Simulation summary

PBEsol gives a (10-10) film of Ti2NiAl3 (~9 Å thick, indexed on the ordered crystal's axes, outermost Al replaced by Si) a mean distance to the nearest neighbour of 2.544 Å, a height between the outermost atoms of 7.357 Å and a distance from a replaced site to the nearest atom of the rest of the film of 2.373 Å.